First-principles data

Formula & Symmetry & Method & Result \\
\hline
triclinic C₆H₅FN₂ & P1̄ & rVV10 & G_VRH 5.45 GPa; modulus of elasticity (Hill average) 14.47 GPa; polycrystalline Poisson's ratio ν (Hill average) 0.327 \\
trigonal VMoSi₃C₅ & P3m1 & PET-MAD-S 1.6 (machine-learned potential) & G_VRH 106.7 GPa; modulus of elasticity (Hill average) 274.1 GPa; single-crystal elastic constant C11 382.0 GPa; single-crystal elastic constant C12 113.1 GPa; single-crystal elastic constant C13 120.0 GPa; single-crystal elastic constant C33 438.9 GPa \\
monoclinic Al₅NAs₃Sb & Cm & PET-OMat-S (machine-learned potential) & G_VRH 31.12 GPa; modulus of elasticity (Hill average) 80.59 GPa; polycrystalline Poisson's ratio ν (Hill average) 0.295; polycrystalline P-wave velocity 5.400 km/s; polycrystalline transverse sound velocity 2.912 km/s; Debye temperature from elastic constants 343.2 K \\
orthorhombic iron cobalt boride (Fe₂CoB₂) & Immm & SevenNet-0 (machine-learned potential) & G_VRH 92.24 GPa; modulus of elasticity (Hill average) 248.4 GPa; polycrystalline Poisson's ratio ν (Hill average) 0.346; polycrystalline P-wave velocity 7.306 km/s; polycrystalline transverse sound velocity 3.542 km/s; Debye temperature from elastic constants 576.6 K \\